First-principles data

At the PBEsol level, Zn substituting for Al in Zr3CuAl3Si2 (space group P31m) (1 in 9) shows an energy of substitution of 0.38 eV.

According to HSE06, a neutral palladium-on-zinc antisite defect (4-fold site) in Zn₃Pd₂Sr₂ (space group #12) (28-atom cell, from the pure elements) (remark: doubtful: it includes the strain energy of another functional's geometry) has a ΔEf of -0.21 eV.

At the r2SCAN level, substitutional nickel on the phosphorus site in Mg₂PN₃ (space group #36) (1 in 6) shows a cell parameter a of 9.736 angstrom, a unit cell dimension b of 5.722 angstrom, a cell length c of 4.707 angstrom, an average distance from the impurity site to the 4 nearest atoms of 1.793 angstrom and an atomic volume change ΔΩ/Ω0 of 1.336 %.

According to HSE06, substitutional zinc on the molybdenum site in MoN (space group #156) (1 in 18) (remark: doubtful: it includes the strain energy of another functional's geometry) has an energy of substitution of 0.10 eV.

According to r2SCAN, the (110) surface plane of Zr₃Te (space group #123) (7.8 Å film) has a surface energy γ of 1.33 J/m^2.

According to HSE12s, the (11-20) surface of KPF6 (space group R-3) (3.7 Å film) has a calculated Eg (direct) of 10.11 eV.

Experiment gives CsBiS2 (P21/c) a band gap of 1.43 eV (β, CsSbS2 type). At the HSE06 level, β-CsBiS2 (space group P21/c) shows a calculated band-gap energy of 2.37 eV.

At the MS-PBEl level, substitutional indium on the tin site in SnMn₂CaO₆ (space group #146) (1 in 4) shows a total magnetic moment per cell of 31 Bohr magnetons and a highest spin moment of any atom of 4.047 Bohr magnetons.

According to MS-B86bl, the (100) surface plane of Al₅Ag₄ (space group #2) (8.1 Å film) (remark: doubtful) has a density of states within about 0.2 eV of the Fermi energy of 0.398 states/eV per atom.

According to PET-OMAD-S+D3(BJ) (machine-learned potential), BeCd4SSe4 (space group R3m) has an elastic constant C44 of 14.37 GPa, an isotropic Poisson ratio (VRH) of 0.376, a longitudinal sound velocity vl (polycrystalline) of 3.867 km s⁻¹, a S-wave velocity of the polycrystalline material of 1.726 km s⁻¹ and a θD^el of 200.1 K.

At the HLE16 level, the (112̄0) surface plane of GaB₂P₂Sb (space group #156) (9.0 Å film) shows an electron affinity of 5.23 eV.

At the r2SCAN level, substitutional tantalum on the hafnium site in PdHfSi (space group #62) (1 in 16) shows an energy of substitution of 1.16 eV.

At the PBEsol level, substitutional selenium on the nitrogen site in Al₆C₃N₂ (space group #166) (1 in 8) (remark: doubtful) shows a total magnetic moment per cell of 0.125 Bohr magnetons and a highest spin moment of any atom of 0.004 Bohr magnetons.

According to OFR2, substitutional yttrium on the lanthanum site in In₅CoLa (space group #123) (1 in 4) (remark: doubtful: it includes the strain energy of another functional's geometry) has an energy of substitution of 0.24 eV.

At the PBEsol level, a neutral selenium-on-bromine antisite defect (site 1 of 2) in Tl₂SeBr₆ (space group #87) (36-atom cell) shows a total magnetic moment per cell of 1 Bohr magnetons and a highest spin moment of any atom of 0.390 Bohr magnetons.

At the r2SCAN level, Sc2BiTe (space group R-3m) shows a density of states within about 0.2 eV of the Fermi energy of 0.560 states/eV per atom and an average Fermi velocity of 4.701 10⁵ m/s.

According to PBEsol, GaZn₂Ti₂Zr₂Si (space group #21) has a density of 6.495 g/cc, an average distance from each atom to its closest neighbor of 2.811 angstrom, an average distance between Ga and its 12 nearest neighbours of 2.846 angstrom and an average distance between Si and its 12 nearest neighbours of 2.838 angstrom.

According to optPBE-vdW, ordered Ta₀.₇₅Nb₀.₂₅Ru (space group #139) (remark: doubtful: the cell and its end members may not have kept one structure) has an enthalpy of mixing ΔH_mix from the P4/mmm end members TaRu and NbRu of -0.563 meV atom⁻¹.

At the PBEsol level, Sr2IrGa2 (space group C2/m) shows a density of states within about 0.4 eV of the Fermi energy of 0.658 states/eV per atom.

According to r2SCAN, TiSiGe (space group Fdd2) has a cell parameter a of 4.912 angstrom, a unit cell dimension b of 8.642 angstrom, a cell length c of 8.423 angstrom, a density of 5.521 g/cc, an average distance from each atom to its closest neighbor of 2.578 angstrom and a shortest interatomic distance of 2.576 angstrom.

According to HSE12s, Sn₅Cu₁₀Te₁₄I (space group #1) (remark: doubtful: the average over energy may be far from the value at the Fermi level itself, and can even change the other way) has a density of states within about 0.4 eV of the Fermi energy of 0.143 states/eV per atom.

At the PBEsol level, In substituting for Zn in BaAuZn2Si (space group I4mm) (1 in 10) shows a density of states within about 0.4 eV of the Fermi energy of 0.386 states/eV per atom.

According to mBEEF, the (101̄0) surface plane of WSc₆Sb₂ (space group #189) (19.6 Å film) (remark: doubtful: it includes the strain energy of another functional's geometry) has a surface energy γ of 0.99 J/m^2.

According to r²SCAN+SOC, Tl₂BeSiTe₄ (space group #121) has a conduction-band effective mass of 0.43 m_0.

At the LDA level, a neutral native palladium interstitial in Ag₁₅Pd (space group #187) (32-atom cell, Ag-rich) (remark: doubtful: it includes the strain energy of another functional's geometry) shows a ΔEf of 1.88 eV.

According to LDA, a neutral vacant copper site (site 2 of 3) in Cu₅Na₈O₁₀ (space group #8) (46-atom cell) has a density of states within about 0.4 eV of the Fermi energy of 0.304 states/eV per atom, a total magnetic moment per cell of 0.000 Bohr magnetons and a highest spin moment of any atom of 0.000 Bohr magnetons.

According to HSE06, a neutral W interstitial in ZrWN2 (space group P-6m2) (32-atom cell) has a density of states within about 0.4 eV of the Fermi energy of 0.297 states/eV per atom.

At the optB88-vdW level, Mo2V2S5Te3 (space group P3m1) shows a density of states within about 0.4 eV of the Fermi energy of 0.401 states/eV per atom, a spin polarisation in the vicinity of the Fermi level of -22.40 % and a highest spin moment of any atom of 0.771 Bohr magnetons.

At the DD-r²SCANH level, Co₅Nb₄Sb₅ (space group #82) shows a calculated maximum bandgap in the neighbourhood of the Fermi energy of 1.375 eV and a calculated energy gap between occupied and unoccupied states of 1.375 eV.

According to r²SCAN+SOC, the (110) surface plane of ordered Mg₀.₈Zn₀.₂Ag (space group #123) (9.2 Å film) has a vacuum work function of 4.15 eV.

At the optPBE-vdW level, the (001) surface plane of In₂Te (space group #12) (18.5 Å film) (remark: doubtful: it includes the strain energy of another functional's geometry) shows a surface energy γ of 0.11 J/m^2.

At the HSE06 level, the (100) surface of LaNiCuSi2 (space group P4/nmm) (6.1 Å film) (remark: doubtful: it includes the strain energy of another functional's geometry) shows a surface energy γ of 1.56 J/m^2.